Q: What does transition-state theory on optB88-vdW//r²SCAN+rVV10 give for (cyclopentadienyl)tris(dimethylamido)zirconium adsorbed on a full inhibitor layer of aniline (bound by aniline → C6H6N* + ½ H2; 4.5 per nm²) on pristine TiN(100) (A = 1.78 nm² per cell) (remark: not checked against measurements; its electronic state is in doubt; with estimated vibrations)?
A: The log10 of the rate constant of molecular desorption in s⁻¹ (150 °C) is 10.9 and the log10 of the rate constant of molecular desorption in s⁻¹ (250 °C) is 12.4.

Task: estimate the rev-vdW-DF2//r²SCAN+rVV10 result for the reaction RuO4 → RuO4* (between the inhibitors) at a full inhibitor layer of butanoic acid (bound by nPrCOOH → C4H7O2* + ½ H2; 6.3 per nm²) on bare Ru(0001) (1.57 nm² cell) (remark: not checked against measurements; the inhibitors move aside, over an unknown barrier; the top may be a constrained point on the way into the layer).
Answer: transition-state energy (relative to the separated reactants) 1.91 eV

Q: What does transition-state theory on rev-vdW-DF2//r²SCAN+rVV10 give for H2 adsorbed on a full inhibitor layer of butyltrihydroxysilane (bound by Si(nBu)(OH)3 + H* → SiC4H11O2* + H2O; 2.8 per nm²) on a-SiO2 slab with 4.1 surface OH per nm² (A = 1.45 nm² per cell) (remark: r2SCAN+rVV10 missed its lab check on layers' densities and losses; one patch of a glass that a learned potential made; the slab has a lower form)?
A: The log10 of the rate constant of molecular desorption in s⁻¹ (150 °C) is 12.6, the log10 of the rate constant of molecular desorption in s⁻¹ (250 °C) is 12.6, the log10 of the rate constant of molecular desorption in s⁻¹ (350 °C) is 12.6 and the log10 of the rate constant of molecular desorption in s⁻¹ (450 °C) is 12.6.

Task: estimate the r²SCAN+rVV10 result for H2 adsorbed on β-Si3N4(0001) with 6.0 OH and 6.0 NH per nm², carrying the product of O-H* + Ru(EtCp)(NC4H4) → O-Ru(EtCp)* + pyrrole (A = 1.50 nm² per cell) (remark: not checked against measurements; the slab has a lower form).
Answer: molecular adsorption energy (negative if bound) -0.62 eV

Task: estimate the transition-state theory on optB88-vdW//r²SCAN+rVV10 result for the reaction InCp → C5H4In* + H* (by C-H scission; InCp = (cyclopentadienyl)indium) at a full inhibitor layer of butanethiol (bound by BuSH → C4H9S* + ½ H2; 5.9 per nm²), less one molecule per cell, on Mo(110) (clean surface) (1.54 nm² slab cell, gas phase at 10 Pa) (remark: not checked against measurements; from a constrained structure, not a true saddle; the top may be a constrained point on the way into the layer; with estimated vibrations).
Answer: Arrhenius activation energy of the reaction from the adsorbed state (250 °C) 0.71 eV, log10 of the rate constant of the reaction from the adsorbed state in s⁻¹ (250 °C) 5.2, log10 of the reverse rate constant in s⁻¹ (250 °C) 1.7 and log10 of the reaction probability per collision (250 °C) -7.5

Q: What does rev-vdW-DF2//r²SCAN+rVV10 give for the reaction [C6H6N]* + SiH(NMe2)3 → NMe2* + [C6H6N]SiH(NMe2)2 (SiH(NMe2)3 = tris(dimethylamino)silane) at a full inhibitor layer of aniline (bound by aniline → C6H6N* + ½ H2; 5.4 per nm²) on bare Cu(111) (1.48 nm² cell) (remark: not checked against measurements; a surface atom is drawn up, over an unknown barrier)?
A: The reaction energy (from the separated reactants to the adsorbed products) is 0.91 eV and the reaction energy (from the separated reactants to the separated products) is 1.57 eV.

Q: What does optB88-vdW//r²SCAN+rVV10 give for H2 adsorbed on a full inhibitor layer of 1-hexyne (bound by BuCCH → C6H9* + ½ H2; 5.4 per nm²) on W(110) (clean surface) (A = 1.48 nm² per cell) (remark: r2SCAN+rVV10 missed its lab check on layers' densities and losses)?
A: The molecular adsorption energy (negative if bound) is -0.02 eV.

Q: What does transition-state theory on optB88-vdW//r²SCAN+rVV10 give for the reaction C3H9Si* + H2O → C3H10OSi + H* at a full inhibitor layer of (dimethylamino)trimethylsilane (bound by SiMe3(NMe2) + H* → SiC3H9* + C2H7N; 2.8 per nm²) on wz-CoO(0001) with 5.7 bridging OH nm⁻², as a model of the native oxide on cobalt (1.40 nm² slab cell, gas phase at 10 Pa) (remark: r2SCAN+rVV10 missed its lab check on layers' densities and losses; a higher saddle may lie on the way; a lower path may exist; includes a rearrangement of the surface; the saddle covers only part of the step; this method nearly closes the oxide's gap; with estimated vibrations)?
A: The log10 of the net rate per site in s⁻¹, ignoring competing reactions (150 °C) is -10.0, the log10 of the net rate per site in s⁻¹, ignoring competing reactions (250 °C) is -8.0, the log10 of the net rate per site in s⁻¹, ignoring competing reactions (350 °C) is -6.7 and the log10 of the net rate per site in s⁻¹, ignoring competing reactions (450 °C) is -5.7.

Q: What does transition-state theory on rev-vdW-DF2//r²SCAN+rVV10 give for the reaction Ru(dmbd)(CO)2* + H2 → Ru(dmbd)(CO)2(H2) (which leaves the surface) on amorphous HfO2 (6.7 OH/nm²) after the reaction Ru(dmbd)(CO)3 → Ru(dmbd)(CO)2* + CO (1.19 nm² slab cell, gas phase at 10 Pa) (remark: not checked against measurements; one patch of a glass that a learned potential made; the precursor's own reaction is doubtful)?
A: The Arrhenius activation energy of the reaction from the adsorbed state (250 °C) is 0.64 eV, the log10 of the rate constant of the reaction from the adsorbed state in s⁻¹ (250 °C) is 6.7, the log10 of the reverse rate constant in s⁻¹ (250 °C) is 8.7, the Arrhenius activation energy of desorption of the gaseous product (250 °C) is 0.54 eV, the log10 of the rate constant of desorption of the gaseous product in s⁻¹ (250 °C) is 12.6 and the log10 of the reaction probability per collision (250 °C) is -6.9.

Task: estimate the transition-state theory on r²SCAN+rVV10 result for the reaction O-H* + Ru(C6H6)(chd) → O-Ru(chd)(C6H6·H)* (Ru(C6H6)(chd) = (benzene)(1,3-cyclohexadiene)ruthenium) on hydroxylated ZrO2(-111) in the monoclinic phase, with 4.5 bridging OH/nm² (1.33 nm² slab cell, gas phase at 10 Pa) (remark: this method missed its lab check on sticking probabilities; a higher saddle may lie on the way; a lower path may exist; the product can fall back, so it assumes a further step that takes 1 s; with estimated vibrations).
Answer: log10 of the net rate per site in s⁻¹, ignoring competing reactions (150 °C) -18.2, log10 of the net rate per site in s⁻¹, ignoring competing reactions (250 °C) -17.4, log10 of the net rate per site in s⁻¹, ignoring competing reactions (350 °C) -17.1 and log10 of the net rate per site in s⁻¹, ignoring competing reactions (450 °C) -16.8

Q: What does optB88-vdW//r²SCAN+rVV10 give for H2 adsorbed on a full inhibitor layer of (dimethylamino)dimethyl(octyl)silane (bound by SiMe2(nOct)(NMe2) + H* → SiC10H23* + C2H7N; 2.7 per nm²) on a-Al2O3 slab with 7.2 surface OH per nm² (A = 1.11 nm² per cell) (remark: r2SCAN+rVV10 missed its lab check on layers' densities and losses; includes a surface proton's move; one patch of a glass that a learned potential made; the slab has a lower form)?
A: The molecular adsorption energy (negative if bound) is -0.17 eV.

Q: What does r²SCAN+rVV10 give for the reaction C2H3O2* + H2O → AcOH + OH* at a full inhibitor layer of acetic acid (bound by AcOH → C2H3O2* + ½ H2; 7.2 per nm²) on Pt(111) (clean surface) (A = 1.67 nm² per cell) (remark: this method missed its lab check on layers' densities and losses; a higher saddle may lie on the way)?
A: The transition-state energy (relative to the separated reactants) is 0.14 eV.